DFT results

K2PtP2 (Cmcm)
functional: r2SCAN+rVV10
crystal density: 4.33 g/cm³
cohesive energy (E_coh): 3.64 eV/atom

ZrNi3B (Pm-3m)
functional: DFT-PBE
crystal density: 7.56 g/cm³
ΔE vs. competing phases: 213 meV per atom
cohesive energy (E_coh): 5.68 eV/atom
N(EF): 0.93 per eV per atom

LaCu6O (Cmcm)
functional: r2SCAN+rVV10
crystal density: 7.72 g/cm³
ΔE vs. competing phases: 139 meV per atom
cohesive energy (E_coh): 4.66 eV/atom
N(EF): 0.27 per eV per atom

PaIr2BeB (I4mm)
functional: DFT-r2SCAN
crystal density: 14.99 g/cm³
cohesive energy (E_coh): 6.82 eV/atom
N(EF): 0.779 per eV per atom